First-principles data

| Compound | Symmetry | Case | Theory | Remark | Result |
|---|---|---|---|---|---|
| Li₄Ba₃Sb₄ | Immm | free holes | HSE06 with spin–orbit coupling | - | S at carrier concentration 1e+18 cm⁻³ and T = 300 K -5 μV K⁻¹ |
| Rb₆Au₂OBr₂ | C2/m | - | r2SCAN+rVV10 | - | EFG tensor eigenvalue Vzz for Au -2.56 ×10²¹ V/m²; EFG asymmetry (Au) 0.03; unsigned quadrupole coupling constant (QCC) of Au 33.9 MHz; highest nuclear quadrupole resonance frequency of gold 17.0 MHz |
| CaGe₄O₉ | C2 | - | DFT-r2SCAN | - | root-mean-square displacement of Ca along one axis at 0 K 0.052 Å; root-mean-square displacement of Ge along one axis at 0 K 0.035 Å; root-mean-square displacement of O along one axis at 0 K 0.056 Å |
| HfZr₂Se₆ | P3̄m1 | conduction-band electrons | r2SCAN with spin–orbit coupling | The undoped crystal's own electrons and holes change the coefficient by 10 μV/K or more up to 10¹⁹ per cm³ at 600 K and up to 10¹⁹ at 900 K, and the second set's often at heavier doping and lower temperature too. Those values hang on the gap, and on giving electrons and holes the same relaxation time. r2SCAN usually makes a gap too narrow. HSE06 gives these bands a gap of 0.82 eV | largest ratio of power factor to scattering time at 300 K with a thermopower of at least 100 μV/K in magnitude 16 ×10¹⁰ W/(m K² s) |
| Y₃AlC₃ | Pmma | conduction-band electrons | HSE06 with spin–orbit coupling | - | S at carrier concentration 1e+21 cm⁻³ and T = 900 K 1 μV K⁻¹ |
| TiSnO₄ | Cm | Tiᵢ center | r2SCAN with HSE06 band edges | further charges may be stable | (4+/3+) CTL below the CBM 0.85 eV |
| Ti2SnO6 | P-31m | interstitial Ti | r2SCAN with HSE06 band edges | further charges may be stable | (4+/3+) CTL below the CBM 0.15 eV |
| DyOs₂Si₂ | I4/mmm | - | DFT-r2SCAN | - | EFG tensor eigenvalue Vzz for Os 17.9 ×10²¹ V/m²; EFG asymmetry (Os) 0.00; unsigned quadrupole coupling constant (QCC) of Os 372 MHz; highest nuclear quadrupole resonance frequency of osmium 186 MHz |
| RuIrGa2 | P4/mmm | 193Ir Mössbauer spectrum | DFT-r2SCAN | - | Mössbauer quadrupole splitting of iridium 1.55 mm/s; EFG tensor eigenvalue Vzz for Ir 10.1 ×10²¹ V/m²; EFG asymmetry (Ir) 0.00 |
| film of Cd(0001) on Mo-terminated Mo₂B(001) | - | - | r2SCAN+rVV10 | - | work of adhesion (capped at twice the metal surface energy) 1.01 J m⁻²; angle of contact 0 ° |
| B-tantalum(V) oxide | C2/c | Mg_Ta center | DFT-HSE06 | - | (2+/1+) CTL above the VBM 0.92 eV; (2+/1+) CTL below the CBM 3.79 eV; (1+/0) CTL above the VBM 1.38 eV; (1+/0) CTL below the CBM 3.32 eV; (2-/3-) CTL above the VBM 1.57 eV; (2-/3-) CTL below the CBM 3.14 eV |
| amorphous TiO2 | - | interstitial Pt, mean over sites | DFT-HSE06 | this method missed its lab check; a learned potential made the glass; only 3 of 6 sites gave a value | vertical defect level above Ev, charge state +1 to 0 3.80 eV; unrelaxed charge transition level, energy below E_CBM, +1 → 0 in the +1 geometry 0.44 eV |